Computed values

Within a relaxation time of 10 fs in r2SCAN with spin-orbit coupling, SnSeS (P21/m) (temperature: 600, doping: 20) is found to have a doping-optimized n-type power factor at 600 K for a 10 fs scattering time of 44.5 μW/(cm K²) and a p-type power factor maximised over carrier concentration at 600 K for a 10 fs scattering time of 14.4 μW/(cm K²).
Tl3NbSe4 (I-43m, cubic) (temperature: 600, doping: 21) was studied in a relaxation time of 10 fs in r2SCAN with spin-orbit coupling, where its doping-optimized n-type power factor at 600 K for a 10 fs scattering time equals 38.2 μW/(cm K²) and its p-type power factor maximised over carrier concentration at 600 K for a 10 fs scattering time equals 49.7 μW/(cm K²).
Within r2SCAN with spin-orbit coupling, Pm2GeBr2 (R-3m, rhombohedral) is found to have a doping-optimized n-type power factor at 600 K for a 10 fs scattering time of 48.4 μW/(cm K²), a p-type power factor maximised over carrier concentration at 600 K for a 10 fs scattering time of 44.0 μW/(cm K²), a best-axis power factor S²σ at optimal hole doping at 600 K for a relaxation time of 10 fs of 66.2 μW/(cm K²) and a hole conductivity effective mass m*_c (p = 10²⁰ cm⁻³, T = 600 K) of 1.37 m0.
Within a relaxation time of 10 fs in r2SCAN with spin-orbit coupling, CuCl (I41/amd) (temperature: 600, doping: 21) is found to have a doping-optimized n-type power factor at 600 K for a 10 fs scattering time of 6.2 μW/(cm K²) and a p-type power factor maximised over carrier concentration at 600 K for a 10 fs scattering time of 17.4 μW/(cm K²).
Within a relaxation time of 10 fs in r2SCAN with spin-orbit coupling, CaSiH6 (R-3m) (temperature: 600, doping: 21) is found to have a doping-optimized n-type power factor at 600 K for a 10 fs scattering time of 7.5 μW/(cm K²) and a p-type power factor maximised over carrier concentration at 600 K for a 10 fs scattering time of 69.2 μW/(cm K²).
scandium oxychloride (ScOCl) (R-3m, rhombohedral) (temperature: 600, doping: 21) was studied in a relaxation time of 10 fs in r2SCAN with spin-orbit coupling, where its doping-optimized n-type power factor at 600 K for a 10 fs scattering time equals 25.1 μW/(cm K²) and its p-type power factor maximised over carrier concentration at 600 K for a 10 fs scattering time equals 18.4 μW/(cm K²).
marcasite FeS2 (Pnnm) (temperature: 600, doping: 21) was studied in r2SCAN with spin-orbit coupling, where its doping-optimized n-type power factor at 600 K for a 10 fs scattering time equals 116.2 μW/(cm K²), its (S²σ)_max for electron doping along the highest-PF axis (CRTA, τ = 10 fs, T = 600 K) equals 141.6 μW/(cm K²), its conductivity mass for p-type doping of 10²¹ cm⁻³ at 600 K equals 1.93 m0, its p-type power factor maximised over carrier concentration at 600 K for a 10 fs scattering time equals 65.8 μW/(cm K²) and its best-axis power factor S²σ at optimal hole doping at 600 K for a relaxation time of 10 fs equals 88.2 μW/(cm K²).
Within a relaxation time of 10 fs in r2SCAN with spin-orbit coupling, RbK2P (Fm-3m, cubic) (temperature: 600, doping: 21) is found to have a doping-optimized n-type power factor at 600 K for a 10 fs scattering time of 5.0 μW/(cm K²) and a p-type power factor maximised over carrier concentration at 600 K for a 10 fs scattering time of 68.6 μW/(cm K²).